First-principles data

r2SCAN meta-GGA predicts that Ti8N5 in P-4m2 has an enthalpy of formation of -1.59 eV per atom.
the study of doping limits (r2SCAN, against HSE06's band edges) gives Cu2HgSnTeSe3 in Cm an EC − EF at the n-type doping limit of -0.36 eV and a p-type pinning level E_pin − E_VBM of -0.05 eV.
r2SCAN+rVV10 predicts that Mg2ZnP2 in P3m1 has a crystal density of 3.22 g/cm3, an energy relative to the most stable decomposition products of 12 meV/atom and a cohesive energy of 3.12 eV per atom.
GGA-PBEsol predicts that Ag7Sn3 in P21/m (compare: elements) has a GGA-PBEsol bandgap Eg of 0.00 eV.
r2SCAN meta-GGA predicts that Bi4O4Te3 in Amm2 has a magnetization M of 0.00 μ_B/atom.
the study of a defect (r2SCAN+rVV10, along one configuration coordinate) predicts that Mn at the vanadium position (Mn_V) in beta-V2O5 has a full width at half height of the defect luminescence band at 300 K of 0.53 eV and a defect Huang-Rhys factor S of 5.3.
GGA-PBEsol gives the (01-1) surface plane of SrBiVO5 in P-1 a surface formation energy of 0.52 J m⁻².
r2SCAN meta-GGA gives the (113) surface plane of La2TlIn in P4/mmm an electron work function of 3.14 eV.
r2SCAN meta-GGA gives the (10-10) surface of Y2Ni12P7 in P-6 (no spin) a surface formation energy of 1.36 J m⁻².
r2SCANh gives Mg27Se26S in Fm-3m a calculated energy band gap of 3.03 eV.
r2SCAN+rVV10 predicts that MgPo in F-43m has a conduction-band effective mass of 0.12 m0.
r2SCAN+rVV10 predicts that the (101) surface plane of Ti2V2C3 in C2/m has a surface formation energy of 2.59 J m⁻².
r2SCAN meta-GGA gives RbC2O2 in C2/m an atomic volume of 16.4 A^3/atom.
r2SCAN meta-GGA predicts that the S interstitial (S_i) in Zr4SiC3 in P63/mmc (remark: with one Si atom pushed out of its site, with the framework broken) has a binding energy (BE) of one additional S atom of 2.04 eV.
r2SCAN+rVV10 gives Sc5As4Te in P63/mmc a G-modulus of 59 GPa and a Young's modulus of 145 GPa.
r2SCAN meta-GGA predicts that AgBiO2 in P21/m has an optical dielectric constant of 5.85.
r2SCAN meta-GGA gives GeSi2O6 in C2 an electronic dielectric permittivity εel (r2SCAN meta-GGA) of 2.56.
the study of a defect (r2SCAN, against HSE06's band edges) gives vanadium at the Ge position in BaGe4O9 in P321 an energy of formation of the defect with the Fermi energy at the gap centre, in the growth limit that favours it of 0.02 eV.
the study of a defect (r2SCAN, against HSE06's band edges) gives the Na interstitial (Na_i) in Cu2CdSnSe2S2 in C2 an energy of formation of the defect with the Fermi energy at the gap centre, in the growth limit that favours it of 1.30 eV and an interstitial formation energy at mid-gap (elemental reference) of -0.47 eV.
r2SCAN meta-GGA gives Ba3AgN in P63/mmc a magnetization M of 0.00 μ_B/atom.
r2SCAN meta-GGA gives Sc4O in Cmce (remark: with most of the surface rearranged) a degree of elongation of the equilibrium particle shape of 1.06, a flatness of the crystal's equilibrium form of 1.03, a fraction of the Wulff shape covered by the predominant {hkl} family of 31 %, an area-weighted mean surface energy from the Wulff construction of 1.295 J m⁻², a formation energy at a particle size of 5 nm of -1.068 eV per atom and an ECS sphericity of 0.95.
r2SCAN+rVV10 predicts that ScBe3As3 in R-3 has an atomic volume of 16.4 A^3/atom.
HSE06 hybrid DFT predicts that chalcopyrite MgGeAs2 has a calculated lowest direct bandgap of 1.57 eV and a calculated band gap including spin-orbit coupling of 1.51 eV.
As measured, Li2O (Fm-3m) has a density of 2013 kg/m³ (298 K) and a cohesive energy of 4.16 eV per atom. r2SCAN meta-GGA predicts that Li2O in Fm-3m has a crystal density of 2.08 g/cm3, an energy relative to the most stable decomposition products of -734 meV/atom and a cohesive energy of 3.98 eV per atom.